First-principles data

Task: estimate the RPBE result for a Si dangling bond back-bonded to three O atoms near the Si(001)/SiO$_2$ interface, model 2 (2.6 Å into the amorphous SiO2 from interface 1, total charge 0, reaction: Si-F + H2O → Si-OH + HF) (remark: one path at one site in one model; not checked against measurements).
Answer: energy of the initial state relative to the neutral passivated site alone and H2O in the gas 0.08 eV, energy of the transition state relative to the neutral passivated site alone and H2O in the gas 1.99 eV and energy of the final state relative to the neutral passivated site alone and H2O in the gas 1.23 eV

Task: estimate the ωB97M-V//ωB97X-D3(BJ) result for the gas-phase dissociative electron attachment e⁻ + Ti(vinyl)(NMe2)3 → Ti(NMe2)3 + C2H3⁻ (remark: not checked against measurements).
Answer: thermochemical threshold energy at 0 K 2.38 eV

Q: What does HSE06-D3//r²SCAN+rVV10 give for acetic acid adsorbed on β-Si3N4(10-10) with 4.5 NH2 and 4.5 NH per nm² (coverage 0.76 per nm², intact) (remark: not checked against measurements)?
A: The adsorption energy (negative if bound) is -1.01 eV.

Task: estimate the RPBE//rev-vdW-DF2 result for HfH(NH$_2$)(a) → Hf(NH$_2$)(a) + H(a) on HfN(100)-Hf/N (remark: this method puts whole depositions too far uphill).
Answer: reaction energy (each species adsorbed separately) 0.88 eV

Q: What does r²SCAN+rVV10//rev-vdW-DF2 give for the SiH adsorbate on Pt(111) (remark: the same calculation in rev-vdW-DF2 missed its lab check)?
A: The formation energy (against SiH4(g) and H2(g)) is -2.57 eV.

Q: What does PBEsol give for Co(243) surface in Fm-3m (unreconstructed, vicinal to (111)) (remark: not checked against measurements)?
A: The work function is 4.67 eV.
As measured, Co (fcc, Fm-3m) has a work function of 5 eV.

Task: estimate the r2SCAN result for AlP (F-43m) with Sn on 6.25% of the Al sites (1.5×10²¹ cm⁻³) (periodic array of neutral dopants, at the undoped r2SCAN lattice, no spin-orbit coupling) (remark: the same calculation in HSE06 missed its lab check).
Answer: optical effective mass (undoped host with as many electrons in rigid bands) 0.458 m_e and unscreened plasma energy (undoped host with as many electrons in rigid bands) 2.14 eV

Task: estimate the LAK ΔSCF on r²SCAN geometries result for a metal with a share of the trapped electrons at an O vacancy (charge 0) in non-crystalline In–Ga–Zn oxide with [In]:[Ga]:[Zn] = 2:3:1 (remark: not checked against measurements; a learned potential made the glass; some sites may ionize in a larger cell; some sites include a lasting rearrangement of the glass).
Answer: core-level In 3d binding-energy shift (relative to its element's mean in the defect-free film, mean over 26 sites where that is In) -0.40 eV, core-level In 3d binding-energy shift (relative to its element's mean in the defect-free film, lowest of 26 sites where that is In) -1.16 eV, core-level In 3d binding-energy shift (relative to its element's mean in the defect-free film, highest of 26 sites where that is In) 0.12 eV, scatter (1σ) of the core-level In 3d binding-energy shift (over 26 sites where that is In) 0.29 eV, core-level In 3d binding-energy shift (relative to its element's mean in the defect-free film, mean over the 8 sites where it's bonded to 3 O) -0.46 eV and core-level In 3d binding-energy shift (relative to its element's mean in the defect-free film, mean over the 13 sites where it's bonded to 4 O) -0.36 eV

Task: estimate the RPBE//rev-vdW-DF2 result for BH* dissociation to B* and H* on the Rh(100) surface (remark: not checked against measurements).
Answer: reaction energy (each species adsorbed separately) -0.32 eV

Task: estimate the PBEsol on r²SCAN geometries result for the model's only W atom bonded to seven W and two O in the electrode in a stack of pair of W(110) electrodes separated by amorphous Al$_2$O$_3$ (remark: atoms' shifts narrowly missed their lab check; one small model of the interface; the stack has a lower, rebuilt form).
Answer: initial-state W 4f binding-energy shift (relative to the mean line inside the electrode) 0.50 eV

Task: estimate the r2SCAN result for the 10 non-hydroxyl O atoms (those within 4 Å of the defect) at interstitial H (charge -1; as a hydroxyl; nearest metals Ga at 2.3 Å, In at 2.4 Å, Ga at 2.6 Å, In at 2.6 Å and In at 3.4 Å) in amorphous oxide of In and Ga in the atomic ratio 3:1 (remark: not checked against measurements; a learned potential made the glass; it may ionize in a larger cell; metals trap two of the electrons, and in HSE06 such forms are almost never as stable as charge +1; without the cell's charged background, about 0.2 eV higher per unit of positive charge).
Answer: mean initial-state O 1s binding-energy shift (relative to the same atoms without the defect) -0.02 eV

Task: estimate the r²SCAN-D4//ωB97X-D3(BJ) result for gaseous Fe(acac)3 (name: tris(acetylacetonato)iron) (remark: not checked against measurements; an electronic state is unsure).
Answer: vertical ionization energy 7.23 eV